First-principles data

[HSE06] V_O with added N near the a-SiO2/a-InGaZnO4 interface (model 2), 1.3 Å from interface 2 on the amorphous InGaZnO4 side (remark: one site in one model; not checked against measurements): nitrogen binding energy (positive when bound, relative to the free atom) for a charge-conserving reaction at q = 0 = 3.52 eV
[ωB97X-D3(BJ)] gas-phase ligand-exchange intermediate (reactants NbI5 + Al(CH3)3, products Nb(CH3)I4 + Al(CH3)2I), 2S+1 = 1, both reactant-side and product-side bonds present: r_Nb–I (bond cleaved in the reaction) = 2.87 Å, Mayer bond order of the Nb–I bond broken in the reaction = 0.76, r_Al–C (bond cleaved in the reaction) = 2.13 Å, Mayer bond order of the Al–C bond broken in the reaction = 0.49, d(Nb–C) for the bond formed by the reaction = 2.38 Å, niobium-carbon bond order from Mayer analysis for the bond that the reaction forms = 0.73
[LAK + Landauer transport] asymmetric 34.3° tilt grain boundary about [110], (-6 6 5)/(1 -1 -3) in bcc Mo (remark: the same calculation in r2SCAN missed its lab check): resistance–area product (RA) = 1.07 fΩ m², ⟨R⟩ for electrons impinging from the (-6 6 5) grain = 55.0 %, ⟨R⟩ for electrons impinging from the (1 -1 -3) grain = 56.1 %, area-normalised Landauer conductance, G/A = 0.5192 ×10¹⁵ S/m²
[RPBE//rev-vdW-DF2] reaction Mo(HN(CH3)2)(N(CH3)2)2(NH)* → Mo(N(CH3)2)2(NH)* + HN(CH3)2* on Mo/N-terminated β-Mo2N(001) (remark: this method puts whole depositions too far uphill): Δ_rE for separately adsorbed species = -0.25 eV
[RPBE//rev-vdW-DF2] SiF adsorbed on Si-terminated C54-TiSi2(111) (remark: the same calculation in rev-vdW-DF2 missed its lab check): formation energy relative to HF(g), SiH4(g) and H2(g) = -0.70 eV
[transition-state theory on rev-vdW-DF2//r²SCAN+rVV10 (no better than guessing on published processes)] bare Mo(110) versus amorphous Si3N4 with 4.3 NH2 and 4.3 NH per nm², initial uptake of tetrakis(dimethylamido)molybdenum after the inhibitor acetic acid (100 Pa; a layer with a one-molecule gap in each cell wherever it stays), under 10 Pa of precursor (remark: this method missed its lab check on sticking probabilities; first steps on ideal surfaces, not a film's selectivity; one patch of a glass that a learned potential made; the limits are for a further step that takes 1 s or no time; the reference surface relaxed to a lower form; the slab has a lower form; this approach missed its lab check on selectivity; uptake on Si3N4 may be too low): lower limit of the common logarithm of the Mo(110)-to-Si3N4 uptake-rate ratio at 150 °C = 20.6, log10(uptake rate on Mo(110) / uptake rate on Si3N4) at 150 °C, upper limit = 22.4
[r2SCAN] interstitial-type H defect near the boundary of non-crystalline Al2O3 on non-crystalline InGaZnO4, d = 0.1 Å from interface 2 into a-Al2O3, bonding: 1 O (q = +1), 1 Ga (q = -1) (remark: one site in one model; one charge is only metastable; its depth differs with its charge; the same calculation in HSE06 missed its lab check): trap energy E_T − E_V for the +1/-1 transition, with respect to the a-InGaZnO4 valence band = 3.11 eV
[ωB97M-V//ωB97X-D3(BJ)] dissociation of SiCl2(NiPr2)⁺ into SiCl2⁺ and NiPr2 in the gas phase (remark: not checked against measurements): reaction energy for dissociation at 0 K = 5.38 eV